DFT results

HCOO on acac-precovered Ru(0001) (2.5 acac/nm²), 1.59 nm² cell, acac: acetylacetonate by RPBE//rev-vdW-DF2 (remark: the same calculation in rev-vdW-DF2 missed its lab check on clean surfaces; the clean surface's cell may differ in width) -> E<sub>ads</sub> − E<sub>ads</sub>(clean surface), positive if weaker 0.15 eV